First-principles data

We ran PBEsol on HSE06 geometries on antisite indium on the phosphorus sublattice in cubic InP in F4̄3m (charge 0, spin 1, about C3v symmetry, nucleus: P with 4 In at 2.55 to 2.56 Å, 8.37 Å from the atom with the most spin, mean of 6 alike) (remark: the isotropic part lacks core polarization; in a test radical the isotropic part was over 25% off the all-electron value) and found that its isotropic component of the phosphorus-31 hyperfine tensor is 8.85 MHz and its ³¹P anisotropic hyperfine coupling constant b (A∥ = a + 2b) is 3.84 MHz. When a substitutional chromium impurity at the gallium site in 3C-GaP (charge -2, spin 5/2, about Td symmetry, nucleus: P with 3 Ga at 2.31 Å and 1 Cr at 2.40 Å, 2.4 Å from the atom with the most spin, mean of 4 alike) is calculated with r2SCAN on HSE06 geometries (remark: the isotropic part lacks core polarization), the isotropic component of the phosphorus-31 hyperfine tensor is -36.9 MHz and the ³¹P anisotropic hyperfine coupling constant b (A∥ = a + 2b) is -0.72 MHz.